{"formula": "hexagonal Y6NiIn2", "sg": "P-62m", "case": "Ta_Y center (14-fold site), 1-in-18 replacement", "xc": "DFT (PBEsol)", "substitution energy [eV]": 1.19}
{"formula": "orthorhombic ordered ZnS0.75Se0.25", "sg": "Pmc2_1", "case": "Ga_Zn center (site 2 of 4), 1-in-16 replacement", "xc": "DFT (PBEsol)", "remark": "doubtful: the moment doesn't fit the electron count, so bands are partly filled on this k-mesh", "theoretical widest gap near the Fermi level [eV]": 1.210, "theoretical gap between filled and empty levels [eV]": 0.000}
{"formula": "monoclinic ordered Sn0.5Si0.25Ge0.25O2", "sg": "C2", "xc": "DFT (PBEsol)", "elastic Debye temperature [K]": 226.1}
{"formula": "rhombohedral ordered In0.25Ga0.75P0.5As0.5", "sg": "R3m", "xc": "hybrid DFT (HSE06)", "theoretical widest gap near the Fermi level [eV]": 1.018, "theoretical gap between filled and empty levels [eV]": 1.018}
{"formula": "monoclinic TiAl7", "sg": "P2/m", "case": "Al_Ti^0 center, supercell size: 32 atoms", "xc": "v2-sregTM", "density of states within about 0.4 eV of the Fermi level [states/eV per atom]": 0.451}
{"formula": "trigonal Sr3Cu4As4", "sg": "P-3m1", "case": "La_Sr center (site 2 of 2), 1-in-9 replacement", "xc": "DFT (PBEsol)", "substitution energy [eV]": -0.77}
{"formula": "W4B3", "sg": "C2/m", "case": "(110) surface, 11.8 Å film", "xc": "DFT (r2SCAN)", "density of states within about 0.2 eV of the Fermi level [states/eV per atom]": 0.446}
{"formula": "monoclinic BiAlTe3", "sg": "P2_1/m", "case": "(010) surface, thickness t = 4.1 Å", "xc": "hybrid DFT (HSE06)", "remark": "doubtful: it includes the strain energy of another functional's geometry", "surface energy [J/m²]": 0.14}